Q: What does r2SCAN+U give for Mo2FeCsO8 [No. 164]?
A: The electron mass (in the ab plane) is 2.2 m_e.

Task: estimate the r2SCAN+U result for chromium metaphosphate [No. 188].
Answer: electron mass (along c) 14 m_e